At the rev-vdW-DF2 level, AlHF2 adsorbed on Al/Ru-terminated RuAl(110) shows a zero-point energy change on adsorption (ΔZPE) of 0.02 eV, a net QTAIM charge on the adsorbate of 0.03 e, an adsorption-induced work function change at a coverage of one adsorbate per 1.01 nm² of 0.67 eV and a harmonic ν_max of the adsorbate of 1724 cm⁻¹.
At the LAK on r2SCAN geometries level, an O atom (bonded to 1 In and 2 Zn; 3.20 Å from the defect) at interstitial H (charge -1; as a hydroxyl; nearest metals Ga at 2.4 Å, Ga at 2.5 Å, In at 2.6 Å, In at 2.7 Å and Zn at 3.2 Å) in a-InGaZnO (In:Ga:Zn = 3:1:2) (remark: such values missed their lab check; a learned potential made the glass; it may ionize in a larger cell; metals trap two of the electrons, and in HSE06 such forms are almost never as stable as charge +1) shows a ¹⁷O QCC (C_Q) of 2.19 MHz.